* MnFe(BO3)2(102) surface (P-1), O-terminated, with O and MnFeB2O2 beneath, from the bulk band edges: hybrid DFT (HSE06) E_vac − E_CBM 5.49 eV
* hafnium tritelluride (HfTe3) (P2_1/m), dilute Cu solute: r²SCAN+rVV10 (remark: it replaces Te) heat of solution ΔH_sol at the solubility limit 0.70 eV, change in volume on solute incorporation 2.7 Å³ per solute atom
* Na2VO(P2O7) (P21/c), (100) surface, ending in O (out of NaO) over Na (out of NaO) and OP, from the bulk band edges: hybrid DFT (HSE06) IP 7.53 eV
* AgGaSiS4 (I-4), substitutional fluorine impurity at the sulfur site: r²SCAN with HSE06 band edges emission bandwidth at 300 K for hole capture by a center of charge 0 0.55 eV